Computed values

Sr3Sn2O7 (space group Cmcm) by DFT-HSE06 → energy of formation -2.37 eV per atom
SrPb3S4 (space group R-3m) by HSE06+D3 → volume 25.7 Å³ per atom
GaAl7Ge8O28 (space group P1) by DFT-HSE06 → calculated band gap 5.48 eV
CaAlO(BO3) (space group Ccc2) by DFT-r2SCAN → electronic permittivity by r2SCAN 2.54
chalcopyrite CuInSe2 by DFT-HSE06 → calculated band gap 0.83 eV [measured: band gap 1.04 eV (298 K)]
CaAu2Si (space group Pnma) by DFT-r2SCAN → volume 19.5 Å³ per atom
Na9ScMo6O24 (space group R-3), (11-20) surface by DFT-r2SCAN → surface energy 0.41 J/m²
CaAl12 (space group I4/mmm), (211) surface by DFT-r2SCAN → surface energy 0.90 J/m²
Au8Sn3 (space group P-1), (-111) surface by DFT-r2SCAN → surface energy 0.45 J/m²
Zn2Mo3O8 (space group P6_3mc), Mn-on-Mo substitution (Mn_{Mo}) by r2SCAN, against HSE06's band edges → defect's donor level, below the conduction-band bottom 1.87 eV, defect's acceptor level, above the valence-band top 2.33 eV, peak of the defect's emission 1.24 eV, defect's classical barrier to capture 0.60 eV
GdAg3Br6 (space group C2), (10-1) surface by r2SCAN+rVV10 → adsorption energy of CO by the try's functional -0.664 eV, length of the adsorbed CO's bond 1.126 Å
Hg8Zn3RuTe12 (space group P1) by r2SCAN+rVV10 → bulk modulus 46 GPa
Sb4Te3S3 (space group Cm) by DFT-HSE06 → calculated band gap 0.32 eV
Li2GeVO5 (space group P4/nmm) by r2SCAN+rVV10 → volume 10.5 Å³ per atom
SrCu6Si2 (space group P4/mmm) by DFT-r2SCAN → energy of formation -0.18 eV per atom
PbLaO (space group P4/nmm), (102) surface by DFT-r2SCAN → adsorption energy of whole NH3 in r2SCAN -0.85 eV
Y6UO12 (space group R-3) by r2SCAN+rVV10 → volume 14.0 Å³ per atom
HoSbTe3 (space group R3m) by r2SCAN+rVV10 → volume 33.1 Å³ per atom
HfSnO4 (space group Cmmm) by DFT-r2SCAN → elongation of the equilibrium shape 1.19, flatness of the equilibrium shape 1.13, share of the equilibrium shape on its main form of face 37 %, mean surface energy of the equilibrium shape 1.49 J/m², formation energy of a 5 nm particle -2.660 eV per atom, sphericity of the equilibrium shape 0.927
ZrMnSi (space group Pnma) by DFT-r2SCAN → energy of formation -0.77 eV per atom
SrZn15Si16As16P16 (space group C2) by r2SCANh → calculated band gap 1.91 eV
HgCd3Te4 (space group P-4m2) by DFT-PBEsol → volume 34.2 Å³ per atom
Ga2SiS (space group I-42d) by DFT-r2SCAN → shear modulus 41 GPa, Young's modulus 102 GPa
TiNbMo (space group Fmm2), (010) surface by DFT-r2SCAN → surface energy 2.33 J/m²